Q: What does r²SCAN give for PbB2Se2S2 in C2 (remark: doubtful)?
A: The reciprocal of the direction-averaged inverse hole effective mass is 0.561 m_0.

Task: estimate the r²SCAN result for Li2Ga2SeS3 in C2.
Answer: reciprocal of the direction-averaged inverse hole effective mass 0.607 m_0, highest phonon frequency at q = 0 for the cell used in the calculation 375.9 cm-1 and mixing enthalpy with respect to I-42d LiGaS2 and I-42d LiGaSe2 3.571 meV per atom

Task: estimate the r²SCAN result for YSc4GaN6 in #164.
Answer: reciprocal of the direction-averaged inverse hole effective mass 0.564 m_0, Hill-averaged shear modulus G_H 125.5 GPa, E_VRH 312.6 GPa, C11 390.5 GPa and C12 125.8 GPa

Task: estimate the r²SCAN result for LiZrRhPb in #216 (remark: doubtful).
Answer: reciprocal of the direction-averaged inverse hole effective mass 0.579 m_0

Q: What does TASK give for LiNbIrTl in #216?
A: The reciprocal of the direction-averaged inverse hole effective mass is 0.291 m_0.

Q: What does r²SCAN+D3(BJ) give for RbNa2AgSO in Pmn21 (remark: doubtful)?
A: The reciprocal of the direction-averaged inverse hole effective mass is 2.282 m_0.

Task: estimate the PBEsol+D3 result for KInSiGeO6 in #5 (remark: doubtful).
Answer: reciprocal of the direction-averaged inverse hole effective mass 4.275 m_0

Task: estimate the PBEsol result for Sr2ThLi2Te5 in C2/m.
Answer: reciprocal of the direction-averaged inverse hole effective mass 0.442 m_0, Hill-averaged shear modulus G_H 16.40 GPa, E_VRH 42.55 GPa, Poisson's ratio ν_H in the Hill approximation 0.297 and isotropic aggregate V_P 3.179 km s⁻¹

Q: What does PBEsol give for SrCa2Cd3O6 in #12 (remark: doubtful)?
A: The reciprocal of the direction-averaged inverse hole effective mass is 0.962 m_0.

Q: What does HLE17 give for ScGaAl2N4 in Cmmm?
A: The reciprocal of the direction-averaged inverse hole effective mass is 0.658 m_0.

Q: What does r²SCAN give for CaSn2Te3 in #71?
A: The reciprocal of the direction-averaged inverse hole effective mass is 0.128 m_0.

Task: estimate the AM05 result for Rb2SnH6 in #225.
Answer: reciprocal of the direction-averaged inverse hole effective mass 0.999 m_0